DFT results

| Formula | Case | Theory | Remark | Result |
|---|---|---|---|---|
| a free-standing (-111) film of 5 cation layers cut from monoclinic (P21/c) HfO2 | with 1 HCl taken up on each face per 44 Å² cell | one-shot HSE06 on r2SCAN+rVV10 orbitals and geometries | not checked against measurements; sensitive to the arrangement of H; the k-mesh can miss a band edge | ionisation energy (mean of both faces) 7.95 eV; electron affinity (mean of both faces) 2.29 eV; calculated band gap (counting any surface states) 5.7 eV |
| free-standing Hf0.5Zr0.5O2 slab (parent phase: monoclinic P21/c, orientation: (100), cation layers: 6) | Hf planes alternating with Zr planes, NH3 coverage: 1 per 27 Å² cell on each face | r2SCAN+rVV10 | the same calculation in HSE06 missed its lab check; sensitive to the arrangement of H; the k-mesh can miss a band edge | ionisation energy (from the bulk band edge, mean of both faces) 5.82 eV |